First-principles data

double perovskite Ba2CoWO6, (110) facet, terminated by 2 O over Ba2CoWO2, from the bulk band edges by r²SCAN+U -> E_vac − E_VBM 5.90 eV
BaZn(BO3)F [P-6, #174], (11-22) facet, terminated by O over O and BaZnBF, from the bulk band edges by DFT (r2SCAN) -> E_vac − E_VBM 5.96 eV